{"formula": "La2Zn4Al3Si", "sg": "P-4m2", "case": "neutral Si vacancy, 40-atom cell, from the pure elements", "xc": "PBEsol", "E_form [eV]": 1.31}
{"formula": "PdNi6", "sg": "R-3m", "case": "(11-20) surface, 3.8 Å film", "xc": "r2SCAN", "net magnetic moment μ [Bohr magnetons per atom]": 0.77}
{"formula": "Cu6CaAs2", "sg": "P4/mmm, No. 123", "xc": "HSEsol", "DOS near EF (about ±0.4 eV) [states/eV per atom]": 0.247}
{"formula": "CoTeI", "sg": "C2/m, No. 12", "case": "sheet, 3 layers", "xc": "LDA", "cleaving energy [J m-2]": 0.21}
{"formula": "Al3Ga5Sb8", "sg": "Amm2, No. 38", "case": "Ga_{Sb}× (site 3 of 5), 32-atom cell, from the pure elements", "xc": "PBEsol", "E_form [eV]": 1.56}
{"formula": "MgZnO2", "sg": "Cmmm", "case": "F substituting for O (site 3 of 4), 1 in 12", "xc": "SevenNet-0 (machine-learned potential)", "energy of substitution [eV]": 1.04}
{"formula": "CoGdSi3", "sg": "I4mm, No. 107", "case": "(100) surface, 8.1 Å film", "xc": "PBEsol", "γ_surf [J m-2]": 1.53}
{"formula": "FeNi5", "sg": "P4/mmm", "xc": "PBEsol", "average volume per atom [Å³/atom]": 10.5}
{"formula": "Sr2TcO4", "sg": "I4/mmm", "case": "(001) surface, 6.4 Å film", "xc": "HLE17", "DOS near EF (about ±0.2 eV) [states/eV per atom]": 0.410}
{"formula": "cotunnite hafnium oxide", "case": "Ti_{Hf}, 1 in 16", "xc": "PBE0", "theoretical largest spacing between adjacent energy levels near the Fermi level [eV]": 5.091, "theoretical energy gap between occupied and unoccupied states [eV]": 5.091, "lab value": "HfO2 (phase not stated): band gap 5.6 eV (approximate, gate dielectric)"}
{"formula": "AgBa2LiP2", "sg": "P-6m2, No. 187", "case": "(11-20) surface, 6.7 Å film", "xc": "r²SCAN+D3(BJ)-ATM+SOC", "remark": "doubtful: it includes the strain energy of another functional's geometry", "γ_surf [J m-2]": 0.93}
{"formula": "PtAgCu2", "sg": "I4/mmm", "case": "(100) surface, 4.0 Å film", "xc": "PBEsol", "γ_surf [J m-2]": 1.58}